Simulation summary

Compound  Symmetry  Case  Method  Remark  Result
amorphous indium gallium zinc oxide with an atomic ratio of In:Ga:Zn = 3:1:1  -  O atom (bonded to 2 In, 1 Ga and 1 Zn; 3.95 Å from the defect) at an O vacancy (charge 0; the missing O was bonded to 2 In and 1 Ga; nearest metals In at 1.6 Å, Ga at 1.7 Å, In at 2.2 Å, In at 3.1 Å and Zn at 3.5 Å)  r²SCAN  not checked against measurements; a learned potential made the glass; with the core hole its sign may differ  initial-state O 1s binding-energy shift (relative to its element's mean in the defect-free film) 0.49 eV; initial-state O 1s binding-energy shift (relative to the same atom without the defect) 0.07 eV
Si3Ge (P-4m2) with Pb on 3.12% of the Ge sites (3.8×10²⁰ cm⁻³)  -  ordered alloy, periodic array of neutral dopants, at the undoped r2SCAN lattice, no spin-orbit coupling  TASK on r2SCAN geometries  not checked against measurements  number of free carriers per dopant in the host's bands 0.00
RuSi  Pm-3m  zinc diffusion via vacancies, Ru-site substitutional–vacancy pair, vacancy also on the Ru site  PBEsol on r2SCAN geometries  not checked against measurements; an upper bound; activation energies built on it missed their lab check  migration barrier (in all three dimensions) 3.74 eV; top of the highest hop in which the guest moves (above the lowest guest-vacancy pair) 1.13 eV
amorphous In2O3  -  O atom (bonded to 3 In; 3.55 Å from the defect) at interstitial H (charge +1; as a hydroxyl; nearest metals In at 2.6 Å, In at 2.7 Å, In at 3.1 Å, In at 3.3 Å and In at 3.4 Å)  LAK on r2SCAN geometries  such values missed their lab check; a learned potential made the glass; includes a lasting rearrangement of the glass  quadrupole coupling C_Q of ¹⁷O 5.58 MHz
Ir  Fm-3m  solute element Si at the (111)-oriented free surface, Si dopant occupying a step-edge Ir lattice site, one dopant per 8.1 Å step length, non-reconstructed (332) vicinal slab, 12.5 Å terraces, close-packed B-step with a triangular microfacet  GGA-PBEsol  -  height above the unrelaxed step edge -0.21 Å; offset from the unrelaxed step edge towards the lower terrace -0.24 Å; shortest Si-Ir distance 2.45 Å
transfer of one hydrogen atom from Si2H6* to the surface, leaving SiH3SiH2*, on Cl-modified NiSi(111) (Ni/Si-terminated, 6.9 preadsorbed Cl/nm²)  -  surface cell area 1.16 nm²  rev-vdW-DF2  this method missed its lab check on clean surfaces' barriers; the surface itself rearranges  activation barrier from the adsorbed reactant 0.22 eV
amorphous InGaZnO4 surface model (OH coverage = 6.9 nm⁻²)  -  band of the O-H stretch of hydrogen-bonded OH bonded to Ga and In (one mode per cell) at the reacting site before the step O-H* + MoO2Cl2 → O-MoO2Cl* + HCl, cell area 1.2 nm²  GGA-PBEsol  not checked against measurements; one small patch, and a learned potential made the glass; rough, from few k-points  infrared intensity (per cell, summed over both in-plane directions) 2200 km/mol
a-SiO2 surface model carrying 1.4 free OH per square nanometre  -  one impact of a neutral 35 eV Ar atom, target at 0 K, bombarded at normal incidence, line of incidence 0.34 Å from O (0.6 Å below the surface) and 1.46 Å from Si (1.2 Å below), depth zero at the highest host atom, negative on the vacuum side  r2SCAN molecular dynamics  the total energy wasn't well conserved; one trajectory, not a mean; a learned potential made the glass  kinetic energy of the slab (at 1 fs) 0.00 eV; kinetic energy of the slab (at 6 fs) 0.00 eV; kinetic energy of the slab (at 11 fs) 0.07 eV; kinetic energy of the slab (at 16.5 fs) 2.81 eV; kinetic energy of the slab (at 17.8 fs) 4.95 eV; kinetic energy of the slab (at 25.4 fs) 18.21 eV
Nb  Im-3m  W solute substituting for Nb at the edge dislocation with Burgers vector 1/2⟨111⟩, Burgers vector b = 1/2⟨111⟩, ξ = ⟨112⟩, glide on (110), linear defect density of 1 per 8.0 Å  RPBE on PBEsol geometries  the same calculation in r2SCAN missed its lab check in other metals; only the best place tried, as it's hardly bound or is repelled  binding energy to the dislocation (positive if they attract) -0.06 eV
V_Ga near the interface of pseudomorphic Al0.25Ga0.75N on GaN(0001)  -  3.5 Å deep in Al0.25Ga0.75N, from interface 2 (N-polar (000-1) GaN against Al0.25Ga0.75N), 4-fold N coordinated  HSE  one site in one model; this method missed its lab check  vertical level above valence band of GaN (charge -2 to -3) 2.84 eV; relaxation energy after the vertical transition (charge -2 to -3) 0.73 eV; vertical level above valence band of GaN (charge -3 to -2) 1.54 eV; relaxation energy after the vertical transition (charge -3 to -2) 0.57 eV; mass-weighted displacement ΔQ between the charge states (-2/-3) 1.6 amu^½ Å
p-OSG (SiCOH) with 2 CH3 per 3 Si (cell composition Si27C18O45H54)  -  reaction Si-CH3 + H2S → Si-SH + CH4 of one molecule with one Si-CH3 bond, at one 1.84 Å bond picked as typical, with the attacked Si bonded to O at 1.62, O at 1.62, O at 1.64 and C at 1.84 Å, and the leaving C to H at 1.09, H at 1.09, H at 1.09 and Si at 1.84 Å at angles of 111°, 111° and 111° to the bond  transition-state theory on r2SCAN+rVV10  not checked against measurements; the glass is a bond-switching model; no tunnelling or back reaction  log10 of the prefactor in s⁻¹ (including the zero-point term, 900 °C) 11.9
initially bare Ag(111), after adsorbing 3.5 O per nm²  -  removal of one surface atom as AgO(g), 0.86 nm² cell  r2SCAN+rVV10  not checked against measurements; an upper bound  removal energy (at the easiest site found, with any ligands taken from the surface) 4.65 eV
gaseous Co(NH2)(iPr-amd)⁺  -  quintet, cation of: amido(N,N'-diisopropylacetamidinato)cobalt  r2SCAN-D4//ωB97X-D3(BJ)  the singlet is spin-contaminated, so the true gap may differ much; a ground state's spin is unsure  electronic energy of the singlet relative to the quintet 0.20 eV
the gas-phase protolysis NbI5 + H2O2 → Nb(OOH)I4 + HI  -  -  ωB97M-V//ωB97X-D3(BJ)  this method missed its lab check on transition metals' reaction enthalpies  reaction enthalpy at 298 K -43.7 kJ/mol; Gibbs energy of reaction at 100 °C and 1 bar -38.1 kJ/mol; Gibbs energy of reaction at 200 °C and 1 bar -37.3 kJ/mol; Gibbs energy of reaction at 300 °C and 1 bar -36.8 kJ/mol; Gibbs energy of reaction at 400 °C and 1 bar -36.6 kJ/mol
rearranged form of bare β-Si3N4(0001), after adsorbing 6.0 HF per nm²  -  removal of one surface atom as SiF4(g), 1.50 nm² cell  HSE06//r2SCAN+rVV10  not checked against measurements; a rebuilt layer, which a real surface needn't reach; an upper bound  removal energy (at the easiest site found, with any ligands taken from the surface) 8.25 eV
AlN(0001) with 75% OH and 25% H2O on the top-layer Al sites  -  surface Al atom (bonded to 3 N, and to O of the adsorbate; 1.8 Å below the adsorbate-free surface's top heavy atom) beside reacted acetic acid (split into C2H3O2 (on Al) and H (on O)), coverage = 1.00/nm2  r2SCAN ΔSCF on r2SCAN+rVV10 geometries  its lab check passed, but had no case like this; the slab has an unscreened polarization field; the surface is metastable, as it has a lower form; the slab's own field lowers the top's lines by roughly 0.55 eV against the substrate's; its calibration, in a metal, may not carry over; other products may be lower  core-level Al 2p3/2 binding energy (from the vacuum level of the adsorbate-free surface, calibrated to one measured line) 78.70 eV
elementary step CHCCHCH(O)CCHC* + * → CHCCH(O)CHCCH* + C* on Rh(100)  -  -  harmonic transition-state theory on optB88-vdW//rev-vdW-DF2  the same calculation in rev-vdW-DF2 missed its lab check on barriers  log10 of the forward rate constant in s⁻¹ (200 °C) 2.8; log10 of the forward rate constant in s⁻¹ (300 °C) 4.6; log10 of the forward rate constant in s⁻¹ (400 °C) 5.9; log10 of the backward rate constant in s⁻¹ (300 °C, per site at unit coverages) -3.4
the gas-phase abstraction Ti(N(CH3)2)3Cp + OH → Ti(CH3NCH2)(N(CH3)2)2Cp + H2O  -  -  ωB97M-V//ωB97X-D3(BJ)  this method missed its lab check on transition metals' reaction enthalpies  reaction enthalpy at 298 K -170.8 kJ/mol; Gibbs energy of reaction at 100 °C and 1 bar -175.2 kJ/mol; Gibbs energy of reaction at 200 °C and 1 bar -176.1 kJ/mol; Gibbs energy of reaction at 300 °C and 1 bar -177.1 kJ/mol; Gibbs energy of reaction at 400 °C and 1 bar -177.9 kJ/mol
Ta  Im-3m  cadmium diffusion via vacancies, Ta-site substitutional–vacancy pair, vacancy also on the Ta site  optB86b-vdW on r2SCAN geometries  not checked against measurements  migration barrier (in all three dimensions) 0.90 eV; top of the highest hop in which the guest moves (above the lowest guest-vacancy pair) 0.67 eV; solute-vacancy binding energy (positive if they attract) 0.29 eV
the aqueous cleavage of the Si-O bond of Si(OH)2-O in the ring Si(OH)2O(Si(OH)2O) (a cluster model of strained SiO2) by HF with H3O⁺  -  3 further explicit waters, etchant at 1 mol/L, its parts already together, associative path  r2SCAN-D4/SMD//B3LYP-D4  this method missed its lab check  Gibbs energy of the intermediate relative to the separated reactants (adduct, 25 °C) -11.7 kJ/mol
a-GeSe  -  reaction Ge-Ge + H2S → Ge-SH + H-Ge of one molecule with one Ge-Ge bond, at one 2.6 Å bond picked as typical, with the attacked Ge bonded to 3 Se and 1 Ge, and the leaving Ge to 2 Se and 1 Ge at angles of 94° and 103° to the bond, at the transition state  r2SCAN+rVV10  a learned potential made the glass; the attacked bond doesn't fully break  Bader charge of the attacked Ge 0.78 e; Bader charge of the leaving Ge 0.62 e; Bader charge of the molecule's S -0.28 e; Bader charge of the transferred H -0.07 e
wurtzite GaN  P63mc  Mg on Ga's site next to Zn on Ga's site, charge -1, spin 1/2, about C1 symmetry, nucleus: N with 3 Ga at 1.92 to 1.94 Å and 1 Zn at 2.01 Å, 3.15 Å from the atom with the most spin  HSE  -  principal ¹⁴N hyperfine value (smallest in size) 4.08 MHz; principal ¹⁴N hyperfine value (middle in size) 4.10 MHz; principal ¹⁴N hyperfine value (largest in size) 24.2 MHz; core-polarization part of the isotropic ¹⁴N hyperfine coupling -6.79 MHz
P42/nmc tetragonal Hf0.25Zr0.75O2, Mg on 3.12% of cation sites, compensating O vacancies on 1.56% of O sites  -  fully relaxed, single Zr24Hf7MgO63 SQS  r2SCAN+rVV10  not checked against measurements  shortest edge of the pseudocubic cell 5.072 Å; middle edge of the pseudocubic cell 5.072 Å; longest edge of the pseudocubic cell 5.178 Å
a-In-Ga-O (cation ratio In:Ga = 1:5)  -  O atom (neighbours Ga at 1.80 Å (which has 4 O), Ga at 1.82 Å (3 O); 2.64 Å from the defect) at an O vacancy (charge 0; the missing O was bonded to 1 In and 2 Ga; nearest metals Ga at 1.3 Å, Ga at 1.8 Å, In at 2.4 Å, Ga at 3.3 Å and Ga at 3.6 Å)  r2SCAN ΔSCF  not checked against measurements; a learned potential made the glass  core-level O 1s binding-energy shift (relative to its element's mean in the defect-free film) -1.21 eV
a-In-Zn-O (cation ratio In:Zn = 1:2)  -  O atom (neighbours Zn at 2.00 Å (which has 3 O), In at 2.14 Å (5 O), In at 2.22 Å (5 O), Zn at 2.23 Å (5 O), Zn at 2.24 Å (5 O); 2.85 Å from the defect) at an O vacancy with one H 2.7 Å away (charge 0; as H on metal; the missing O was bonded to 1 In and 3 Zn; the metals nearest to the vacant site are Zn at 1.8 Å, Zn at 1.9 Å, Zn at 1.9 Å, In at 2.6 Å and In at 2.9 Å)  LAK on r2SCAN geometries  not checked against measurements; a learned potential made the glass; it may ionize in a larger cell; this form is never the stable one in HSE06  isotropic ¹⁷O hyperfine coupling -37.4 MHz; principal ¹⁷O hyperfine value (smallest in size) -29.5 MHz; principal ¹⁷O hyperfine value (middle in size) -29.7 MHz; principal ¹⁷O hyperfine value (largest in size) -52.9 MHz
bare CoO(100)  -  reaction Co* + 2 HCl(g) + 2 NH3(g) → Co vacancy holding 2 H + CoCl2(NH3)2(g) at a top Co atom (originally bonded to 5 O), 1.42 nm² cell  RPBE//r2SCAN+rVV10  not checked against measurements; a structure isn't fully relaxed; another spin state is close in energy  overall reaction energy per atom removed -2.28 eV
perovskite CaTiO3 with 4 La for Ca and 4 Sc for Ti in 8 formula units  -  one quasi-random cell, stress-free, space group P1, pseudocubic axes a ≤ b ≤ c  LDA  not checked against measurements  lattice constant a 3.880 Å; lattice constant b 3.891 Å; lattice constant c 3.893 Å; volume per formula unit 58.77 Å³
surface reaction HfF4* + SiH3* → HfF3* + SiH3F* on an Si-terminated (210) slab of HfSi (axes b < c < a)  -  -  harmonic transition-state theory on optB88-vdW//rev-vdW-DF2  the same calculation in rev-vdW-DF2 missed its lab check on barriers  log10 of the forward rate constant in s⁻¹ (200 °C, per site at unit coverages) 2.4; log10 of the forward rate constant in s⁻¹ (300 °C, per site at unit coverages) 4.3; log10 of the forward rate constant in s⁻¹ (400 °C, per site at unit coverages) 5.6; log10 of the backward rate constant in s⁻¹ (300 °C, per site at unit coverages) 10.1
C_Si defect near the SiO2/4H-SiC interface, polar-face model 3  -  interface 1, 4H-SiC (0001) (Si face)/amorphous SiO2, d = 5.1 Å into the SiO2, site bonded to 4 O atoms  TASK  one site in one model; includes a wider rearrangement of the stack; its depth differs with its charge; the same calculation in HSE06 missed its lab check  effective correlation energy U (charge -1) -0.22 eV
MgO  Fm-3m  Na on Mg's site next to interstitial H, charge 0, Cs symmetry  PBEsol at r2SCAN's lattice  -  bond length H-O (at the defect) 0.983 Å; distance H···O (to the nearest acceptor that the defect's H faces) 2.242 Å; bond length Na-H (at the defect) 1.798 Å
F on O's site in amorphous In-Ga-Zn oxide (In:Ga:Zn = 3:1:2)  -  mean over sites  HISS  a learned potential made the glass; not checked against measurements; a lower hop is often missed; one hop doesn't show how mobile it is; the sites that gave a value needn't be typical  lowest single-hop barrier (charge +1, F moves to another place) 1.15 eV
interstitial Be atom in OSG (SiCOH) with two methyl groups per three Si atoms  -  for q = 0, averaged over cells with only the lowest-energy site of each counted  r²SCAN  this method missed its lab check; the glass is a bond-switching model  distance from Be to its nearest atom 1.42 Å